Sr2MgZnBi4 in C2, neutral Zn-on-Mg antisite, 32-atom cell, from the pure elements / r2SCAN meta-GGA / E_form 0.88 eV
triclinic NaP2S6Y in #2, neutral V_S center (site 2 of 6), 40-atom cell, μi = μi(pure element) / r²SCAN+D3(BJ)-ATM (remark: doubtful: it includes the strain energy of another functional's geometry) / E_form 1.42 eV
tetragonal Au4Ga3InLa2 in #115, neutral La_i center, 30-atom cell, μi = μi(pure element) / PET-MAD-S 1.6 (machine-learned potential) / E_form 2.57 eV
Sn5Ge4Si3 in Pm, neutral Si vacancy (next to 4 Sn), 24-atom cell, from the pure elements / MS-B86bl (remark: doubtful: it includes the strain energy of another functional's geometry) / E_form 0.54 eV
rhombohedral Al3CuNi in #160, neutral Cu_Ni center, 35-atom cell, μi = μi(pure element) / PET-OMat-S (machine-learned potential) / E_form 0.55 eV
In4PAs2Sb in P1, neutral Cu interstitial, 32-atom cell, from the pure elements / r2SCAN meta-GGA (remark: doubtful) / E_form 1.60 eV
monoclinic NiSi4Ti in #12, neutral B_i center, 36-atom cell, μi = μi(pure element) / DFT (PBEsol) / E_form 0.48 eV
triclinic CrI3Rb in #2, neutral V_Cr center (site 2 of 2), 30-atom cell, μi = μi(pure element) / PET-OMat-S (machine-learned potential) / E_form -0.74 eV
ZrSnS3Se in Imm2, neutral S-on-Se antisite, 24-atom cell, from the pure elements / DFT (PBEsol) / E_form -0.32 eV
Y2Ir3Ga in R-3m, neutral Y vacancy, 24-atom cell, from the pure elements / r²SCAN-L (remark: doubtful: it includes the strain energy of another functional's geometry) / E_form 2.47 eV
FeAg3F7 in Cmmm, neutral F vacancy (4-fold site), 33-atom cell, from the pure elements / HSE06 hybrid DFT (remark: not the ground state; doubtful: it includes the strain energy of another functional's geometry) / E_form 1.29 eV
Nb12InSb3 in Pmmm, neutral C interstitial, 32-atom cell, from the pure elements / HSE06 hybrid DFT (remark: doubtful: it includes the strain energy of another functional's geometry) / E_form 1.38 eV